Simulation summary

At the r²SCAN+U, scaled to measurement level, barytocalcite barium calcium carbonate shows an Eem(Mn²⁺) from r²SCAN+U of 2.10 eV.
At the DFT (r2SCAN) level, the Li2Ca3Rh7 (0001) surface [R-3m] (another termination) shows a γ_surf of 1.18 J/m².
At the r²SCAN+rVV10 level, the (100) face of TiP2O7 (titanium pyrophosphate) [P21] shows an ionisation potential from a semi-local functional of 9.30 eV and a semilocal EA of 5.89 eV.
At the VASP (PBE, full mesh) level, Si:Te (thickness 1.9 µm, background doping 2e14 cm⁻³) shows a first trap level above Ev of 0.518 eV, a conduction band edge minus last level energy of 0.352 eV and a base-10 logarithm of the dark current density of -16.7 A/cm².
At the r²SCAN+rVV10 level, PdSe2 (palladium diselenide) [C2/c] shows a magnetization M of 0.00 μB/atom.
At the VASP (PBEsol, Makov-Payne) level, F (CN = 3) next to 2 Sc atoms in HfO2 (t = 2.3 nm) on a SiO2 IL (tIL = 1 nm, dipole = +0.2 V) shows a binding energy E_bind of 0.825 eV, a log₁₀ ΔVGS(th) (mV) of -1.23, a log₁₀ JG (A cm⁻²) of -2.42 and a log10 RTS noise [µV] of 1.90.
According to HSE (33% exact exchange) defect energies with PBEsol corrections in mass action, GaAs incorporating 8% GaSb and 10^19.35 zinc atoms per cm³, grown at 500 °C with anion share 0.6 under a hydrogen pressure of 10^−1 bar and subsequently heat-treated at 400 °C has a log₁₀ of the free-hole density nh in cm⁻³ of 19.35 and a decimal logarithm of the compensation charge density in cm⁻³ of 14.78.
According to our DFT code (PBEsol), SiO2: α-quartz with 1 O and 1 H added, in charge state +1, structure 42fbfe has a ΔE vs. initial structure of -0.13 eV.